Simulation summary

Formula  System  Functional  Remark  Result
hexagonal GaN  complex of gallium-site germanium and gallium-site lithium, charge 0, spin 1/2, about Cs symmetry, nucleus: Ga with 4 N at 1.94 to 1.96 Å, 4.36 Å from the atom with the most spin, mean of 2 alike  PBEsol on HSE06 geometries  the isotropic part lacks core polarization  ⁶⁹Ga isotropic hyperfine coupling -7.71 MHz; b(⁶⁹Ga) (axial hf term, A∥ = a + 2b) 0.96 MHz
gaseous CoCl2(AsH3)  name: (arsine)dichlorocobalt  ωB97M-V//ωB97X-D3(BJ)  -  Co 3d character of the added electron's orbital in the dissociated anion 95 %; root-mean-square (RMS) radius of the attached electron's orbital in the fragmented anion 0.9 Å